At the r²SCAN level, the (100) face of BaNb₄O₆ [P4/mmm] (terminated by Nb₃O₃ over BaNbO₃) shows a vacuum work function of 3.26 eV.
At the HSE06 level, Mg on Si's site next to S on C's site in 4H-SiC [P63mc] shows a binding energy (positive = bound) for (Mg_Si-S_C)¹⁺ formed from Mg_Si¹⁻ + S_C²⁺ of 1.85 eV and a binding energy (positive = bound) for (Mg_Si-S_C)⁰ formed from Mg_Si²⁻ + S_C²⁺ of 2.62 eV.
According to r²SCAN, a random alloy of CuTi1.5Co0.5S4 [Fd-3m] has a ΔH_mix of 16.8 meV per atom, an enthalpic interaction parameter of 0.314 eV per shared site, a total spin moment per atom of 0.07 μB per atom, a calculated density of 4.05 g/cm³ and a unit-cell volume increase over the Vegard value of 0.7 %.
According to r2SCAN+U, the (010) face of BaNiO₂ [Cmcm] (terminated by Ba over 2 O, from the bulk band edges) has a VBM depth below vacuum of 2.29 eV.
According to r2SCAN+U, the (100) surface of Bi3FeO6 [Cmc21] (ending in Bi over O, from the bulk band edges) has a CBM depth below vacuum of 2.93 eV.
At the DD-RSH-CAM level, an O vacancy in Ca₂BiGaO₆ [P2₁/c] (4e site (0.26, 0.7, 0.05)) (remark: further charges may be stable) shows a (2+/1+) CTL above the VBM of 2.48 eV, a (2+/1+) CTL below the CBM of 1.13 eV, a (1+/0) CTL above the VBM of 2.55 eV and a (1+/0) CTL below the CBM of 1.06 eV.
At the r²SCAN level, the (100) face of Fe₅Ga₂Si [I4/mmm] (terminated by Fe₅Ga₂Si over Fe₅Ga₂Si) shows a perpendicular relaxation of the outermost gallium atoms away from the slab's central plane of 0.30 Å and a perpendicular relaxation of the outermost silicon atoms away from the slab's central plane of -0.15 Å.
According to r²SCAN, a neutral Sn vacancy in Ba₂AlSn₂ [C2/m] (Wyckoff 4i, x = 0.35, y = 0, z = 0.36, tin-rich growth) has a formation energy of the unrelaxed defect of 1.65 eV.